Ga4AlAs4Sb (Cm)
functional: MACE-MPA-0 (machine-learned potential)
bulk elastic modulus: 60 GPa

Zn2Cd2SSeTe2 (Pmm2)
functional: Stillinger-Weber (force field)
bulk elastic modulus: 61 GPa

In4Se3S (R3m)
functional: MACE-MPA-0+D3(BJ) (machine-learned potential)
bulk elastic modulus: 30 GPa

TaW2CN2 (Amm2)
functional: MACE-MPA-0 (machine-learned potential)
bulk elastic modulus: 394 GPa

HfZr3N4 (Pm-3m)
functional: SevenNet-0 (machine-learned potential)
bulk elastic modulus: 267 GPa

LuInAl2O6 (R3)
functional: MACE-MPA-0 (machine-learned potential)
bulk elastic modulus: 155 GPa

Na3AgLi4S4 (P-43m)
functional: PET-OMAD-S (machine-learned potential)
bulk elastic modulus: 36 GPa

TaNbC2 (C2/m)
functional: PET-OMat-S (machine-learned potential)
bulk elastic modulus: 300 GPa